Within r2SCAN+U, Ba₂Sr₆Ti₅Re₃O₂₄ (C2/m, monoclinic) is found to have a volume of 12.4 Å^3/atom.
V₅O₁₂ (P2₁/c, monoclinic) was studied in r2SCAN+U, where its mass per unit volume equals 2.97 g/cm³ and its energy above the convex hull of competing phases equals 28 meV atom⁻¹.